Calculated properties

Q: What does r²SCAN+D3(BJ) give for an ultrathin sheet of TaMoSe4 (space group Cm, no. 8) (2 layers)?
A: The cleaving energy is 0.49 J/m².

Q: What does HSE06 give for a neutral vacancy on the S sublattice (V_S) (site 2 of 3) in Ge8S3Se4Te (space group Pm, no. 6) (32-atom cell)?
A: The theoretical max. energy gap near EF is 0.980 eV and the theoretical gap between the highest occupied and lowest unoccupied levels is 0.980 eV.

Task: estimate the r²SCAN+rVV10 result for the (110) surface of Ti3Co2 (space group P4/mmm) (6.2 Å film) (remark: doubtful).
Answer: total magnetic moment per atom 0.13 μB/atom

Task: estimate the PBEsol result for Pd4MnPt5Ni4 (space group Amm2, no. 38).
Answer: ρ 14.87 g/cm³, nearest-neighbor distance averaged over all atoms 2.586 Å, lattice parameter a 3.833 Å, lattice constant b 3.837 Å, c lattice constant 25.67 Å and average bond length from Pt to its 12 closest atoms 2.719 Å